DFT results

## Ca10(O2)(PO4)6 (P-3)
HSE results
net magnetic moment μ: 0.00 μ_B/atom